Q: What does HSE06 give for Mn<sub>i</sub> in zinc-blende ZnSe (chemical potentials referenced to the elemental phases) (remark: a lower state may be missing; a hybrid suits this metal reservoir poorly; not checked against measurements)?
A: The ΔH<sub>f</sub> (E<sub>F</sub> = E<sub>VBM</sub> + E<sub>g</sub>/2) is 0.44 eV, the lowest-formation-energy charge state at midgap is 2 e, the formation energy in the +2 charge state with the Fermi level at the valence band maximum is -1.98 eV and the formation energy in the +1 charge state with the Fermi level at the valence band maximum is 0.04 eV.

Task: estimate the HSE06 result for Cu on Sb's site in BiSbTe3 (P2/m) (an ordered alloy, with the pure elements as reservoirs) (remark: an unsure finite-size correction; not checked against measurements).
Answer: ΔH<sub>f</sub> (E<sub>F</sub> = E<sub>VBM</sub> + E<sub>g</sub>/2) 0.02 eV, lowest-formation-energy charge state at midgap -2 e and formation energy in the -2 charge state with the Fermi level at the valence band maximum 0.66 eV

Task: estimate the r2SCAN with HSE06 band edges result for K<sub>i</sub> in cubic MgZn<sub>7</sub>Se<sub>8</sub> (F-43m, no. 216) (ordered alloy, elemental reference states for all atomic chemical potentials) (remark: a lower state may be missing; not checked against measurements).
Answer: ΔH<sub>f</sub> (E<sub>F</sub> = E<sub>VBM</sub> + E<sub>g</sub>/2) 1.07 eV and lowest-formation-energy charge state at midgap 1 e

Q: What does HSE06 give for Pt<sub>i</sub> in HZO (P-1, no. 2) (ordered alloy, elemental reference states for all atomic chemical potentials) (remark: a lower state may be missing; a hybrid suits this metal reservoir poorly; not checked against measurements)?
A: The ΔH<sub>f</sub> (E<sub>F</sub> = E<sub>VBM</sub> + E<sub>g</sub>/2) is 3.71 eV, the lowest-formation-energy charge state at midgap is 2 e, the formation energy in the +4 charge state with the Fermi level at the valence band maximum is -3.39 eV, the formation energy in the +2 charge state with the Fermi level at the valence band maximum is -1.74 eV, the formation energy in the 0 charge state with the Fermi level at the valence band maximum is 5.13 eV and the formation energy in the -2 charge state with the Fermi level at the valence band maximum is 13.85 eV.

Q: What does r2SCAN with HSE06 band edges give for Ru<sub>Ba</sub> in rhombohedral barium titanate (chemical potentials referenced to the elemental phases) (remark: not checked against measurements)?
A: The ΔH<sub>f</sub> (E<sub>F</sub> = E<sub>VBM</sub> + E<sub>g</sub>/2) is 7.41 eV and the lowest-formation-energy charge state at midgap is 2 e.

Q: What does HSE06 give for interstitial Ar in ScAl7N8 (Cm) (an ordered alloy, with the pure elements as reservoirs) (remark: a lower state may be missing; not converged with the cell's size; not checked against measurements)?
A: The ΔH<sub>f</sub> (E<sub>F</sub> = E<sub>VBM</sub> + E<sub>g</sub>/2) is 8.97 eV, the lowest-formation-energy charge state at midgap is 0.00 e and the formation energy in the 0 charge state with the Fermi level at the valence band maximum is 8.97 eV.

Q: What does r2SCAN+rVV10 with HSE06 band edges give for Si on Te's site in Mg3CdTe4 (P-43m) (an ordered alloy, with the pure elements as reservoirs) (remark: not checked against measurements)?
A: The ΔH<sub>f</sub> (E<sub>F</sub> = E<sub>VBM</sub> + E<sub>g</sub>/2) is 4.30 eV and the lowest-formation-energy charge state at midgap is 0.00 e.

Q: What does r2SCAN+rVV10 with HSE06 band edges give for Mn<sub>i</sub> in cristobalite-like germanium diselenide (I-42d, no. 122) (under the most favourable growth conditions for the dopant, Δμ_Mn = -1.57 eV relative to the elemental phase) (remark: a lower state may be missing; not checked against measurements)?
A: The ΔH<sub>f</sub> (E<sub>F</sub> = E<sub>VBM</sub> + E<sub>g</sub>/2) is 1.41 eV.